First-principles data

bare Co(0001) surface, C atom (bonded to O and Mo, and to 2 Co of the surface) of intact adsorbed Mo(CO)6, surface coverage 1.19 nm⁻² / r2SCAN on r2SCAN+rVV10 geometries (remark: at best metastable, as a reacted form is lower) / Bader charge of C (ground state): 0.52 e / Bader charge of C (with the core hole, counting its charge): -0.17 e / adsorbate's gain of Bader electrons with the core hole (which overstates the charge transfer): 1.06
m-HfO2(001) surface hydroxylated with 7.6 bridge-bonded OH per nm², reaction O-H* + O-HfCl3* → (O)2HfCl2* + HCl (later ligand exchange; following O-H* + HfCl4 → O-HfCl3* + HCl; the grafted Hf is bonded to two O and one OH of the surface; one surface proton has also moved), A = 1.06 nm² per surface cell / r2SCAN+rVV10 (remark: may be largely strain) / length of the new Hf-O bond in the product: 2.10 Å
CdTe (space group F-43m), Te vacancy at the intrinsic (111) stacking fault, net charge 0 e / PBEsol on r2SCAN geometries (remark: not checked against measurements) / segregation energy (on the site nearest the fault plane, negative if bound): -0.012 eV
bare TiSi2(001) in the C54 phase, reaction Ru(EtCp)(NC4H4) → Ru(EtCp)* + NC4H4* (Ru(EtCp)(NC4H4) = (ethylcyclopentadienyl)(pyrrolyl)ruthenium), A = 1.57 nm² per cell / r2SCAN+rVV10 (remark: the slab has a lower form) / Bader charge of the reacting Ti atom at the transition state: 1.45 e / Bader charge of the reacting Si atom at the transition state: -0.20 e / Bader charge of the reacting Ru atom at the transition state: -0.33 e / Bader charge of the reacting N atom at the transition state: -1.34 e
non-crystalline SiO2 with 4.1 surface OH per nm², reaction O-SiMe2(NMe2)* + H2O → O-SiMe2(OH)* + HNMe2 (co-reactant's ligand exchange; following O-H* + SiMe2(NMe2)2 → O-SiMe2(NMe2)* + HNMe2; the grafted Si is bonded to one O of the surface), A = 1.45 nm² per surface cell / r2SCAN+rVV10 (remark: one patch of a glass that a learned potential made) / zero-point correction to the adsorption energy before reaction: 0.12 eV / zero-point correction to the reaction energy (from the separated reactants to the separated products): 0.16 eV
ZrCl4 adsorbed on bare NiSi(010), in the setting Pnma, whose b is the shortest axis, coverage 0.89 per nm², intact / r2SCAN+rVV10 (remark: not checked against measurements; the thin slab distorts; the surface is metastable, as it has a lower form; a bond of the surface opens) / adsorption energy (negative if bound): -2.48 eV
one Ni atom adsorbed on freestanding graphene with an SW defect, where the adatom comes to rest / r2SCAN+rVV10 (remark: this method missed its lab check) / distance from the sheet's mid-plane: 1.73 Å
a single W adatom on Ta(110) with In in a quarter of its top layer / r2SCAN+rVV10 (remark: the added element's arrangement is assumed) / distance to the nearest Ta atom (at its lowest site): 2.51 Å / height above the clean surface's outermost atom (at its lowest site): 1.27 Å / Bader charge (at its lowest site): -0.57 e / magnitude of its Hirshfeld spin moment (at its lowest site): 0.00 μB
Cu2O(100) with 5.6 bridging OH per nm² (a model of copper's native oxide), bis(ethylcyclopentadienyl)ruthenium adsorbed on a full inhibitor layer of ethanol (bound by EtOH + OH* → C2H5O* + H2O; 5.6 per nm²), less one molecule per cell,, 1.43 nm² cell / optB88-vdW//r2SCAN+rVV10 (remark: not checked against measurements) / molecular adsorption energy (negative if bound): -0.90 eV
TlCu2Te2 (space group I4/mmm), r²SCAN geometry / hybrid DFT (HSE06) / ballistic conductance per area (across the (001) plane): 0.119 ×10¹⁵ S/m² / ballistic conductance per area (across the (100) plane): 0.350 ×10¹⁵ S/m² / ballistic conductance per area (across the (110) plane): 0.365 ×10¹⁵ S/m² / ballistic conductance per area (across the (101) plane): 0.340 ×10¹⁵ S/m² / ballistic conductance per area (across the (111) plane): 0.361 ×10¹⁵ S/m²
amorphous InGaZnO4 of low density (5.53 g/cm³), Zn atom (bonded to 4 O; 3.52 Å from the defect) at an O vacancy (charge 0; the missing O was bonded to 1 In, 2 Ga and 1 Zn; nearest metals Ga at 1.7 Å, Zn at 1.8 Å, In at 2.4 Å, Ga at 2.5 Å and Ga at 3.4 Å) / DFT (r2SCAN) (remark: not checked against measurements; a learned potential made the glass; with the core hole its sign may differ) / initial-state Zn 1s binding-energy shift (relative to its element's mean in the defect-free film): 0.59 eV / initial-state Zn 1s binding-energy shift (relative to the same atom without the defect): -0.02 eV
wurtzite AlN with Ga on 4.17% of the cation sites and Lu on 4.17% of the cation sites, stress-free, one quasi-random Al44Ga2Lu2N48 cell, single domain / r2SCAN+rVV10 (remark: not checked against measurements) / elastic constant C11: 384 GPa / elastic constant C12: 141 GPa / elastic constant C13: 112 GPa / elastic constant C33: 360 GPa / elastic constant C44: 115 GPa
gaseous Si(nPr)⁻, triplet, anion of: propylsilicon / ωB97M-V//ωB97X-D3(BJ) (remark: the singlet is spin-contaminated, so the true gap is probably about twice this) / electronic energy of the singlet relative to the triplet: 0.24 eV
Si(111) covered by 1 ML H (one per top Si atom), etch step (*Si)3SiH + HCl(g) → (*Si)3SiCl + H2(g) (HCl replacing H), surface area of 1.15 nm² per cell / ωB97M-V//r2SCAN+rVV10 with a CCSD(T) cluster correction (remark: not checked against measurements) / adsorption energy before reaction (negative if bound): -0.12 eV / reaction energy (from the separated reactants to the separated products): -0.81 eV / reaction energy (from the separated reactants to the adsorbed products, before desorption): -0.86 eV / desorption energy of the gaseous product: 0.04 eV
gas-phase ion-pair formation e⁻ + GeMe(SiH3) → GeMe⁺ + SiH3⁻ + e⁻ / CCSD(T)//ωB97X-D3(BJ) (remark: not checked against measurements) / thermochemical threshold energy at 0 K: 8.03 eV
TiN(111), with a full layer of O in the places of the next N, and H on one O in three, reaction O-H* + MoF6 → O-MoF5* + HF, 0.93 nm² cell, gas at 10 Pa / transition-state theory on optB88-vdW//r2SCAN+rVV10 (remark: r2SCAN+rVV10 missed its lab check on sticking probabilities; includes a rearrangement of the surface) / Arrhenius activation energy of the reaction from the adsorbed state (250 °C): 1.11 eV / log10 of the rate constant of the reaction from the adsorbed state in s⁻¹ (250 °C): 0.8
Zr5SiSb3 (space group P63/mcm), r2SCAN structure / PBEsol + Boltzmann transport with a constant mean free path (remark: the same calculation in r2SCAN missed its lab check) / apparent carrier density from the size of the mean Hall coefficient at 295 K: 0.464 ×10²² cm⁻³ / Hall mobility at 295 K per nm of mean free path: 4.55 cm²/(V s)
pristine Cu(111), reaction BuNH2 → C4H10N* + H* (by C-H scission; BuNH2 = butylamine), 0.88 nm² periodic slab, gas held at 10 Pa / transition-state theory on optB88-vdW//r2SCAN+rVV10 (remark: r2SCAN+rVV10 missed its lab check on sticking probabilities) / Arrhenius activation energy of the reaction from the adsorbed state (250 °C): 1.12 eV / log10 of the rate constant of the reaction from the adsorbed state in s⁻¹ (250 °C): 2.7 / log10 of the reaction probability per collision (250 °C): -5.2
polar orthorhombic (Pca21) ZrO2 with Bi on 6.25% of the cation sites and compensating vacancies on 1.56% of the O sites, fully relaxed, one Zr30Bi2O63 SQS, uniform shift-across (SA) switching path through Pbcm, O passing through the cation planes / r2SCAN+rVV10 / mean travel of the anions relative to the cations: 0.704 Å / effective charge of an anion over its travel: -2.05 e
H_i near the a-Al2O3/a-InGa3Zn2O8 interface, depth of 6.4 Å in amorphous InGa3Zn2O8 from interface 1, 1 O neighbor(s) in charge state +1, 2 Zn neighbor(s) in charge state -1 / hybrid DFT (HSE06) (remark: one site in one model; one charge is only metastable; the glass itself may hold the carrier; this method missed its lab check) / transition level above valence band of amorphous InGa3Zn2O8 (+1/-1): 3.50 eV / transition level below conduction band of amorphous InGa3Zn2O8 (+1/-1): -0.64 eV / transition level above valence band of amorphous Al2O3 (+1/-1): 3.28 eV / transition level below conduction band of amorphous Al2O3 (+1/-1): 2.16 eV
a free-standing (-111) film of 5 cation layers cut from monoclinic (P21/c) ZrO2, with 3 H2O taken up on each face per 44 Å² cell / one-shot HSE06 on r2SCAN+rVV10 orbitals and geometries (remark: not checked against measurements) / energy relative to the bulk monoclinic (P21/c) phase and free H2O at 0 K: -17.5 meV per cation
interstitial O near the interface of amorphous Al2O3 on amorphous InGaZn4O7, 2.3 Å into the amorphous Al2O3 from interface 2, bonded to 3 Al at charge 0, bonded to 3 Al at charge -2 / HISS (remark: one site in one model; a metastable level in HSE06; the defect moves or rebonds away from this site; not converged with the cell's size; the same calculation in HSE06 missed its lab check) / transition level above valence band of amorphous InGaZn4O7 (0/-1): 2.51 eV / transition level above valence band of amorphous InGaZn4O7 (-1/-2): 1.92 eV
one F atom replacing one O atom in amorphous Ga-Zn oxide (Ga:Zn atomic ratio 5:1), O site, first coordination shell in the undefected structure: 2 Ga (1.81, 1.84 Å) + 1 Zn (2.08 Å) / hybrid DFT (HSE06) (remark: a learned potential made the glass; not checked against measurements; one site in one model) / transition level below conduction band (+1/-1): -0.09 eV
non-crystalline Al2O3 with 7.2 surface OH groups per square nanometer, reaction O-[C3H9Si]* + Mo(MeCp)(CO)2(NO) → O-Mo(CO)2(NO)* + [C3H9Si]MeCp (Mo(MeCp)(CO)2(NO) = dicarbonyl(methylcyclopentadienyl)(nitrosyl)molybdenum) at a full inhibitor layer of (dimethylamino)trimethylsilane (bound by SiMe3(NMe2) + H* → SiC3H9* + C2H7N; 2.7 per nm²), less one molecule per cell,, A = 1.11 nm² per cell / rev-vdW-DF2//r2SCAN+rVV10 (remark: not checked against measurements; one patch of a glass that a learned potential made; the slab has a lower form) / transition-state energy (relative to the separated reactants): 2.49 eV / activation barrier (from the adsorbed state): 3.16 eV / reaction energy (from the separated reactants to the adsorbed products): 1.55 eV / reaction energy (from the separated reactants to the separated products): 1.81 eV